Simulation summary

CoSnGe(110) surface (#216), 6.2 Å thick film / DFT-PBEsol / surface energy per unit area: 1.09 J/m2
Hg2CdTe3(110) surface (#22), 4.5 Å thick film / DFT-PBEsol / surface energy per unit area: 0.25 J/m2
In2Se (Cmcm), (001) surface, 12.0 Å film / hybrid DFT (HSE06) (remark: doubtful: it includes the strain energy of another functional's geometry) / surface energy per unit area: 0.14 J/m2
CoMoVTi(110) surface (#216), 8.4 Å thick film / HISS (remark: doubtful: it includes the strain energy of another functional's geometry) / surface energy per unit area: 3.08 J/m2
Sn4Cu(100) surface (#125), 6.3 Å thick film / HSEsol+SOC (remark: doubtful: it includes the strain energy of another functional's geometry) / surface energy per unit area: 0.37 J/m2
AlRu3Sc2(010) surface (#65), 6.6 Å thick film / PET-OMat-S (machine-learned potential) / surface energy per unit area: 1.75 J/m2
RhPt2Zn (I4/mmm), (100) surface, 3.8 Å film / optPBE-vdW (remark: doubtful: it includes the strain energy of another functional's geometry) / surface energy per unit area: 1.83 J/m2
VCoGe (Pnma), (010) surface, 7.3 Å film / DFT-PBEsol / surface energy per unit area: 2.61 J/m2
MgLaCu2 (P63/mmc), (10-10) surface, 4.0 Å film / r2SCAN+SOC (remark: doubtful: it includes the strain energy of another functional's geometry) / surface energy per unit area: 1.29 J/m2
Ag2SeO4 (Fddd), (001) surface, 15.7 Å film / DFT-PBEsol / surface energy per unit area: 0.35 J/m2
Al3Zn(110) surface (#123), 10.0 Å thick film / LDA (VWN) (remark: doubtful: it includes the strain energy of another functional's geometry) / surface energy per unit area: 1.05 J/m2
AlZn2BaGe(100) surface (#107), 13.3 Å thick film / OFR2 (remark: doubtful: it includes the strain energy of another functional's geometry) / surface energy per unit area: 0.85 J/m2
Zn3Pd2Sr2(110) surface (#12), 11.4 Å thick film / HSEsol (remark: doubtful: it includes the strain energy of another functional's geometry) / surface energy per unit area: 1.06 J/m2
Bi2NiAu(10-10) surface (#164), 3.8 Å thick film / DFT-PBEsol / surface energy per unit area: 0.51 J/m2
WVAsP(100) surface (#31), 9.8 Å thick film / DFT (r2SCAN) / surface energy per unit area: 1.97 J/m2
AgNaF2(100) surface (#12), 13.6 Å thick film / hybrid DFT (HSE06) / surface energy per unit area: 0.17 J/m2
AlIr2TiY(100) surface (#119), 6.0 Å thick film / SOGGA / surface energy per unit area: 1.87 J/m2
NiIrSr2O6(100) surface (#87), 8.2 Å thick film / DFT-PBEsol / surface energy per unit area: 1.16 J/m2
CuAgO2(001) surface (#14), 7.2 Å thick film / MACE-MPA-0 (machine-learned potential) / surface energy per unit area: 0.68 J/m2
Sn2InMg7(100) surface (#139), 9.6 Å thick film / DFT (LDA) (remark: doubtful: it includes the strain energy of another functional's geometry) / surface energy per unit area: 0.66 J/m2
Zn2MgTe3(100) surface (#119), 8.7 Å thick film / r2SCAN+D4 / surface energy per unit area: 0.41 J/m2
Al3ZnTi2(100) surface (#65), 3.8 Å thick film / PET-MAD-S 1.6 (machine-learned potential) / surface energy per unit area: 1.93 J/m2
GaCoGe(110) surface (#216), 11.8 Å thick film / BEEF-vdW (remark: doubtful: it includes the strain energy of another functional's geometry) / surface energy per unit area: 1.09 J/m2
CuZr6As2(10-10) surface (#189), 6.4 Å thick film / optPBE-vdW (remark: doubtful: it includes the strain energy of another functional's geometry) / surface energy per unit area: 1.75 J/m2
RbCsSb2S4(100) surface (#5), 11.8 Å thick film / HSEsol (remark: doubtful: it includes the strain energy of another functional's geometry) / surface energy per unit area: 0.20 J/m2
BiAgSrSe3(010) surface (#11), 6.3 Å thick film / rev-vdW-DF2 (remark: doubtful: it includes the strain energy of another functional's geometry) / surface energy per unit area: 0.71 J/m2
RbK2OsO4 (I-4m2), (100) surface, 12.7 Å film / MACE-MPA-0+D3(BJ) (machine-learned potential) / surface energy per unit area: 0.73 J/m2
ScBi3Se6 (P21/m), (010) surface, 8.0 Å film / SOGGA (remark: doubtful: it includes the strain energy of another functional's geometry) / surface energy per unit area: 0.40 J/m2
AgAuHf(110) surface (#123), 5.0 Å thick film / DFT (r2SCAN) / surface energy per unit area: 1.23 J/m2
MnCaSb2(100) surface (#129), 4.3 Å thick film / DFT (r2SCAN) (remark: not the ground state; doubtful: it includes the strain energy of another functional's geometry) / surface energy per unit area: 0.54 J/m2
NbCoCuIn (F-43m), (110) surface, 10.8 Å film / hybrid DFT (HSE06) (remark: doubtful: it includes the strain energy of another functional's geometry) / surface energy per unit area: 1.89 J/m2
MgSi2O5 (Cmcm), (001) surface, 19.2 Å film / r2SCAN+D3(BJ)-ATM / surface energy per unit area: 1.08 J/m2